RPBE//r2SCAN+rVV10 run on clean Mo(110), reaction Mo(NMe2)4 → C8H23MoN4* + H* (by C-H scission; Mo(NMe2)4 = tetrakis(dimethylamido)molybdenum), surface cell area 1.12 nm² (remark: r2SCAN+rVV10 missed its lab check on barriers; other bonds change too; the adsorbed molecule has a nearly broken bond) finished: activation barrier (from the adsorbed state) = 0.41 eV
rev-vdW-DF2//r2SCAN+rVV10 run on GaN (0001) face covered with adsorbed hydrogen, reaction SiH2(g) + H* → SiH3* (insertion in a surface bond) at a surface Ga atom, H coverage of 3/4 monolayer, surface supercell of 1.05 nm² (remark: not checked against measurements) finished: activation barrier (from the adsorbed state) = 0.48 eV, reverse barrier = 1.46 eV
r2SCAN+rVV10 run on methylated amorphous SiO2 (a model of SiOCH), with 2.8 Si-CH3 and 1.4 OH per nm², reaction aniline → NHPh* + H* (by N-H scission, opening one of the surface's Si-O bonds), 1.45 nm² cell (remark: this method missed its lab check on barriers; one patch of a glass that a learned potential made; the slab may have a lower form) finished: activation barrier (from the adsorbed state) = 1.51 eV, transition-state energy (relative to the separated reactants) = 0.58 eV
HSE06-D3(BJ)//r2SCAN+rVV10 run on Ge(100)-(2×1), with one Cl on each dimer atom, etch step (*Ge)GeCl3 + *Ge-Cl → *Ge-*Ge + GeCl4(g), where the two that stay were already bonded before the step (GeCl4 leaving, with a neighbour's Cl; once the site has reacted with 2 HCl), 1.28 nm² cell (remark: r2SCAN+rVV10 missed its lab check on barriers; includes the strain of a crowded layer) finished: activation barrier = 1.44 eV, reverse barrier (from the adsorbed products) = 0.57 eV
rev-vdW-DF2//r2SCAN+rVV10 run on OH-terminated amorphous TiO2 (4.1 OH nm⁻²), reaction O-H* + MoO2Cl2 → O-MoO2Cl* + HCl, surface cell area 1.46 nm² (remark: r2SCAN+rVV10 missed its lab check on barriers; a higher saddle may lie on the way; one patch of a glass that a learned potential made) finished: activation barrier (from the adsorbed state) = 0.46 eV, transition-state energy (relative to the separated reactants) = -0.62 eV
HSE06-D3(BJ)//r2SCAN+rVV10 run on OH-terminated amorphous Al2O3 (7.2 OH nm⁻²), reaction BuNH2 → C4H10N* + H* (by N-H scission; BuNH2 = butylamine), surface cell area 1.11 nm² (remark: r2SCAN+rVV10 missed its lab check on barriers; one patch of a glass that a learned potential made; the slab has a lower form) finished: activation barrier (from the adsorbed state) = 1.43 eV, transition-state energy (relative to the separated reactants) = -0.25 eV
HSE06-D3(BJ)//r2SCAN+rVV10 with a CCSD(T) cluster correction run on Si(100)-(2×1), with one OH and one H on each dimer, and every OH on the same side of the row, reaction O-H* + InMe3 → O-InMe2* + CH4 (first ligand exchange), 1.18 nm² cell (remark: r2SCAN+rVV10 missed its lab check on barriers) finished: activation barrier (from the adsorbed state) = 0.80 eV, transition-state energy (relative to the separated reactants) = -0.17 eV, reverse barrier (from the adsorbed products) = 1.86 eV, overall barrier (largest rise from any state to a later one, desorption included) = 0.80 eV
HSE06-D3(BJ)//r2SCAN+rVV10 with a CCSD(T) cluster correction run on β-Si3N4(0001) with 6.0 NH2 and 6.0 NH per nm², etch step (*N)2(*NH)Si(OH) + H2O(g) → (*N)2Si(OH)2···*NH2 (H2O adding across the Si-N back bond (to *NH)), 1.50 nm² cell (remark: r2SCAN+rVV10 missed its lab check on barriers) finished: activation barrier (from the adsorbed state) = 2.21 eV, transition-state energy (relative to the separated reactants) = 1.70 eV, reverse barrier = 0.61 eV
r2SCAN+rVV10 run on Ru(0001)-(2×2)-O surface (0.25 ML, hcp sites), reaction Ru(dmbd)(CO)3 → Ru(dmbd)(CO)2* + CO* (dissociative adsorption; dmbd = 2,3-dimethylbutadiene), 1.01 nm² supercell (remark: this method missed its lab check on barriers) finished: activation barrier (from the adsorbed state) = 0.80 eV, transition-state energy (relative to the separated reactants) = -2.93 eV, reverse barrier = 0.71 eV
rev-vdW-DF2 on r2SCAN+rVV10 geometries run on H12Si108 model of a-Si:H with 10% H, reaction Si-Si + HF → Si-F + H-Si of one molecule with one Si-Si bond, one site selected for a low TS, d(Si–Si) = 2.49 Å, neighbors: 4 Si (attacked atom), 4 Si (leaving atom), angles to the bond at the leaving atom = 82°, 111°, 132° (remark: barely checked against measurements; a learned potential made the glass; other bonds change too; probably about 0.2 eV too low, to judge by coupled cluster on molecules; the highest of 2 saddles) finished: activation barrier (from the molecule's lowest state beside the bond) = 0.68 eV
PBE0-D3(BJ) on r2SCAN+rVV10 geometries run on vitreous HfO2, reaction Hf-O + NH3 → Hf-NH2 + H-O of one molecule with one Hf-O bond, for the bond with the lowest-energy transition state found (remark: barely checked against measurements; a learned potential made the glass; probably about 0.2 eV too low, to judge by coupled cluster on molecules; the search is unsure in glasses with a metal; the attacked bond doesn't fully break; includes the molecule's move from another atom, where it may react more easily) finished: activation barrier (from the molecule's lowest state beside the bond) = 0.71 eV
ωB97M-V//r2SCAN+rVV10 run on hydroxylated monoclinic ZrO2(-111), with 4.5 bridging OH per nm², reaction Mo(MeCp)(CO)2(NO) → Mo(MeCp)(CO)(NO)* + CO (Mo(MeCp)(CO)2(NO) = dicarbonyl(methylcyclopentadienyl)(nitrosyl)molybdenum), 1.33 nm² cell (remark: r2SCAN+rVV10 missed its lab check on barriers; a lower path may exist) finished: activation barrier (from the adsorbed state) = 0.84 eV, transition-state energy (relative to the separated reactants) = -0.34 eV